Simulation summary

| Formula | System | Functional | Remark | Height-matched single-line IR intensity gained per simulation cell [km/mol] |
|---|---|---|---|---|
| H/Si(110) (H-capped everywhere but the reacting site) | gain peak (mostly the Si-H stretch of SiH bonded to three Si; the higher in wavenumber of 2 such) in the infrared difference spectrum (after less before, reacting groups only, field normal to the surface, 20 cm-1 line width) of the step BH3(g) → BH2* + H* (at two bonded surface atoms (bare Si and bare Si)), 1.3 nm² cell | r2SCAN+rVV10 | not checked against measurements; this method's intensities are noisy on Si and Ge, and weak ones by twofold or more; the product may have lower forms | 7.8 |
| bare α-quartz SiO2(0001), closed by siloxane bridges | gain peak (mostly the N-C stretch of CH3 bonded to N) in the infrared difference spectrum (after less before, reacting groups only, field normal to the surface, 20 cm-1 line width) of the step Hf(NEtMe)4 → Hf(NEtMe)3* + NEtMe*, 1.4 nm² cell | r2SCAN+rVV10 | not checked against measurements; the product may have lower forms | 29 |
| β-Si3N4(0001) with 6.0 NH2 and 6.0 NH per nm² | gain peak (mostly the N-H stretch of hydrogen-bonded NH bonded to two Si; the lower in wavenumber of 2 such) in the infrared difference spectrum (after less before, reacting groups only, field normal to the surface, 20 cm-1 line width) of the step N-H* + SiMe2(NMe2)2 → N-SiMe2(NMe2)* + HNMe2, 1.5 nm² cell | r2SCAN+rVV10 | not checked against measurements; the product may have lower forms | 29 |
| hydroxylated α-Al$_2$O$_3$(0001) with a bridging OH density of 15.3 nm⁻² | gain peak (mostly the umbrella of CH3 bonded to Si; the lower in wavenumber of 2 such) in the infrared difference spectrum (after less before, reacting groups only, field normal to the surface, 20 cm-1 line width) of the step O-H* + SiMe3Cl → O-SiMe3* + HCl, 1.4 nm² cell | r2SCAN+rVV10 | not checked against measurements; the product may have lower forms | 5.4 |
| hydroxylated ($\bar{1}$11) face of monoclinic-phase HfO$_2$ with singly coordinated OH at 2.3 nm⁻² and bridging OH at 2.3 nm⁻² | gain peak (mostly the O-H stretch of hydrogen-bonded OH bonded to two Hf; the higher in wavenumber of 2 such) in the infrared difference spectrum (after less before, reacting groups only, field normal to the surface, 20 cm-1 line width) of the step O-H* + WF6 → O-WF5* + HF, 1.3 nm² cell | r2SCAN+rVV10 | not checked against measurements; the product may have lower forms | 81 |
| (2×1)-reconstructed Ge(100) surface with each dimer capped by one OH and one H and all OH on the same side of the row | gain peak (mostly the O-H stretch of OH bonded to Ge) in the infrared difference spectrum (after less before, reacting groups only, field normal to the surface, 20 cm-1 line width) of the step O-H* + MoO2Cl2 → O-MoO2Cl* + HCl, 1.3 nm² cell | r2SCAN+rVV10 | not checked against measurements; this method's intensities are noisy on Si and Ge, and weak ones by twofold or more; the product may have lower forms | 16 |
| NH$_2$/H-terminated AlN(10$\bar{1}$0) (one NH$_2$ on each surface Al, one H on each surface N) | gain peak (mostly the rock of CH3 bonded to N) in the infrared difference spectrum (after less before, reacting groups only, field normal to the surface, 20 cm-1 line width) of the step N-H* + Hf(NMe2)4 → N-Hf(NMe2)3* + HNMe2, 0.9 nm² cell | r2SCAN+rVV10 | not checked against measurements; noisy force constants; the product may have lower forms | 8.7 |